{"compound": "orthorhombic AgF5Na4", "space_group": "Immm, orthorhombic", "system": "Cd dopant on an Ag site (Cd_Ag), in the growth regime where the defect forms most readily", "method": "r2SCAN with HSE06 band edges", "remark": "further charges may be stable", "formation energy with Fermi level at valence band top (charge +1) [eV]": -0.06, "formation energy with Fermi level at valence band top (charge -1) [eV]": 6.21}
{"compound": "stannite CdCu2SiTe4", "system": "N dopant on a Te site (N_Te), in the growth regime where the defect forms most readily", "method": "r2SCAN+rVV10 with HSE06 band edges", "formation energy with Fermi level in mid gap [eV]": 3.23}
{"compound": "Be0.933Ag0.067Se", "space_group": "F-43m", "system": "random alloy", "method": "DFT (r2SCAN)", "remark": "Its Ag was calculated without spin, though such an ion may have a moment. In our three tests the state with spin was the lower, so these values may be a wrong state's", "mean nearest neighbour distances (Be–Se) [Å]": 2.24, "mean nearest neighbour distances (Ag–Se) [Å]": 2.53}
{"compound": "Hf0.5Y0.5IrGe", "space_group": "Pnma, orthorhombic", "system": "statistically disordered mixed crystal", "method": "DFT (r2SCAN)", "volume [Å³/atom]": 17.5}
{"compound": "fluorite CaF2", "system": "(331) surface, terminated by F over Ca, from the bulk band edges", "method": "hybrid DFT (HSE06)", "electron affinity [eV]": -0.46}
{"compound": "monoclinic AgAlSeTe", "space_group": "Cc, monoclinic", "system": "(110) surface, terminated by Ag over Te and Ag, from the bulk band edges", "method": "r2SCAN+rVV10", "electron affinity [eV]": 3.73}
{"compound": "hexagonal GaN", "system": "P dopant on a N site next to a vacancy on the N sublattice (P_N–V_N)", "method": "hybrid DFT (HSE06)", "remark": "shallow levels aren't counted", "highest stable charge [e]": 3, "lowest stable charge [e]": -1}
{"compound": "monoclinic Cu(C4H4N2)(SCN)", "space_group": "P21, monoclinic", "system": "vacancy on the H sublattice (V_H), Wyckoff site 2a, x = 0.38, y = 0.57, z = 0.39", "method": "r2SCAN+rVV10 with HSE06 band edges", "transition level above valence band (0/-1) [eV]": 1.64, "transition level below conduction band (0/-1) [eV]": 0.87}
{"compound": "tetragonal H4K2Mg", "space_group": "I4/mmm, tetragonal", "system": "Al dopant on a Mg site (Al_Mg), chemical potential limit: equilibrium with host decomposition phases", "method": "r2SCAN with HSE06 band edges", "formation energy with Fermi level in mid gap [eV]": 0.13}
{"compound": "tetragonal AgF6Ta", "space_group": "P42/mcm, tetragonal", "system": "(001) surface, terminated by a half layer of Ag over 2 F, from the bulk band edges", "method": "hybrid DFT (HSE06)", "ionization potential [eV]": 8.52}
{"compound": "orthorhombic YFeO3", "space_group": "Pnma", "system": "(001) surface, ending in O over 2 O and Y", "method": "r2SCAN+U", "empty surface states below conduction bottom [eV]": 0.14, "tensile surface stress averaged over directions [N/m]": 4.4}
{"compound": "BaAgZn", "space_group": "P-6m2", "system": "(0001) surface, ending in half a plane of Ba over AgZn", "method": "DFT (r2SCAN)", "outer atoms move out from slab middle (Ba) [Å]": -0.26}
{"compound": "rhombohedral ordered PbZr0.5Ti0.5O3", "space_group": "R3m, rhombohedral", "system": "Ge dopant on a Ti site (Ge_Ti), in the growth regime where the defect forms most readily", "method": "r2SCAN with HSE06 band edges", "remark": "further charges may be stable", "formation energy with Fermi level at valence band top (charge +2) [eV]": 0.57, "formation energy with Fermi level at valence band top (charge +1) [eV]": 0.24, "formation energy with Fermi level at valence band top (charge 0) [eV]": 0.33}
{"compound": "tetragonal PPt5Zn", "space_group": "P4/mmm, tetragonal", "system": "(100) surface, terminated by a half layer of Pt2Zn over Pt3P", "method": "DFT (r2SCAN)", "outer atoms move out from slab middle (Pt) [Å]": -0.14, "outer atoms move out from slab middle (Zn) [Å]": -0.01}
{"compound": "orthorhombic Bi2SSe2", "space_group": "Pnma, orthorhombic", "system": "N dopant on a Se site (N_Se), 4c position, (x, y, z) = (0.22, 0.25, 0.3)", "method": "hybrid DFT (HSE06)", "transition level above valence band (+1/-1) [eV]": 0.35, "transition level below conduction band (+1/-1) [eV]": 1.18}
{"compound": "monoclinic O5SiSrTi", "space_group": "C2/c, monoclinic", "system": "Ti-on-Sr antisite (Ti_Sr), in the growth regime where the defect forms most readily", "method": "r2SCAN with HSE06 band edges", "remark": "further charges may be stable", "formation energy with Fermi level at valence band top (charge +2) [eV]": -5.43, "formation energy with Fermi level at valence band top (charge +1) [eV]": -2.60, "formation energy with Fermi level at valence band top (charge 0) [eV]": 1.89}
{"compound": "h-BN", "system": "B-on-N antisite next to a Mg dopant on a B site (B_N–Mg_B)", "method": "hybrid DFT (HSE06)", "remark": "B_N–Mg_B(-3) has rearranged away from the named sites; B_N–Mg_B(-3) may not be converged; shallow levels aren't counted", "lowest stable charge [e]": -3}
{"compound": "Ag2SiTe3", "space_group": "Cc", "system": "Te vacancy, site 4a at 0.39 0.42 0.11", "method": "r2SCAN+rVV10 with HSE06 band edges", "zero phonon line (hole capture at charge -1) [eV]": 0.95, "relaxation energy (hole capture at charge -1) [eV]": 0.14, "mean phonon energy (hole capture at charge -1) [meV]": 16, "lower bound on the Huang Rhys factor (hole capture at charge -1)": 8.5, "classical barrier to nonradiative capture (hole capture at charge -1) [eV]": 1.19, "emission peak if radiative (hole capture at charge -1) [eV]": 0.81}
{"compound": "rhombohedral CNb2Sb2", "space_group": "R-3m, rhombohedral", "method": "r2SCAN+rVV10", "layer thickness between outermost nuclei [Å]": 6.95, "layer strain when freed [%]": 0.0, "layer spacing in the crystal [Å]": 10.85, "shortest contact between layers [Å]": 4.32}
{"compound": "β-AgAlO2", "system": "Mg dopant on an Al site (Mg_Al), chemical potential limit: equilibrium with host decomposition phases", "method": "r2SCAN with HSE06 band edges", "remark": "further charges may be stable", "formation energy with Fermi level in mid gap [eV]": 1.48}
{"compound": "rhombohedral F6MnPd", "space_group": "R-3, rhombohedral", "system": "(10-11) surface, terminated by a half layer of Mn over F", "method": "r2SCAN+U", "surface energy [J/m2]": 0.79}
{"compound": "KNaGeO3", "space_group": "Pna21", "system": "(100) surface, ending in Na (out of KNaGeO) over O, KGeO (out of KNaGeO), O, O and KNaGeO, from the bulk band edges", "method": "DFT (r2SCAN)", "electron affinity [eV]": 0.78}
{"compound": "baddeleyite-type HfO2", "system": "C dopant on an O site next to a C dopant on an O site (C_O–C_O)", "method": "PBE0", "remark": "a level of C_O–C_O may be missing", "transition level above valence band (+2/+1) [eV]": 3.93, "transition level above valence band (+1/0) [eV]": 4.06, "transition level above valence band (0/-1) [eV]": 4.52, "transition level above valence band (-1/-2) [eV]": 4.66, "transition level above valence band (-2/-4) [eV]": 5.16}
{"compound": "Rb2Se2", "space_group": "P-62m", "system": "(10-10) surface, ending in Rb over 2 Se, Rb and Rb2Se2, from the bulk band edges", "method": "hybrid DFT (HSE06)", "ionization potential [eV]": 4.15}